First-principles data

Q: What does DFT-PBEsol give for Sn2Ge5 [P-1]?
A: The electronic DOS in a window of about ±0.4 eV centered on the Fermi energy is 0.089 states/eV per atom.

Task: estimate the r2SCAN+SOC result for the Ta_Nb defect (8-fold site) in tetragonal Ti₂Nb₅Mo [I4/mmm] (4% Ta).
Answer: electronic DOS in a window of about ±0.4 eV centered on the Fermi energy 1.387 states/eV per atom

Task: estimate the DFT (LDA) result for MgY4Rh5 [P4/mmm].
Answer: electronic DOS in a window of about ±0.4 eV centered on the Fermi energy 0.449 states/eV per atom

Q: What does DFT-HSE06 give for a neutral H interstitial in Ge7Si4C [Cm] (36-atom cell)?
A: The electronic DOS in a window of about ±0.4 eV centered on the Fermi energy is 0.086 states/eV per atom.

Q: What does DFT-HSE06 give for the Cu_Au defect in tetragonal Y₃Ru₂Au [P4/mmm] (1 in 4)?
A: The electronic DOS in a window of about ±0.4 eV centered on the Fermi energy is 0.422 states/eV per atom.

Task: estimate the SOGGA result for the Geᵢ⁰ defect in orthorhombic La₂Al₂Ge [Cmcm] (30-atom cell).
Answer: electronic DOS in a window of about ±0.4 eV centered on the Fermi energy 0.614 states/eV per atom

Task: estimate the HSE12 result for Ta6RhNi [Pm-3].
Answer: electronic DOS in a window of about ±0.4 eV centered on the Fermi energy 0.477 states/eV per atom

Q: What does MS-B86bl give for the Rhᵢ⁰ defect in tetragonal La₂Rh₄AuAs₃ [P4̄m2] (30-atom cell) (remark: doubtful: the average over energy may be far from the value at the Fermi level itself, and can even change the other way)?
A: The electronic DOS in a window of about ±0.4 eV centered on the Fermi energy is 0.539 states/eV per atom.